DFT results

formula & space group & functional & theoretical E$_{g}$^dir [eV] \\
\hline
TlGaSe$_{2}$ (thallium gallium selenide) & I4/mcm, tetragonal & r2SCAN & 0.85 \\
breyite (CaSiO3) & P-1 & HSE06 & 6.59 \\